At the r2SCAN+rVV10//rev-vdW-DF2 level, the reaction Al(dmap)Cl2* → Al(dmap)Cl* + Cl* on Al/Cu-terminated θ-CuAl2(101) (dmap: 1-dimethylamino-2-propoxide) (remark: the same calculation in rev-vdW-DF2 missed its lab check) shows an activation energy (Ea) relative to the adsorbed reactant state of 0.39 eV and a transition-state level on the energy profile, with the gas-phase reactant as zero of -1.55 eV.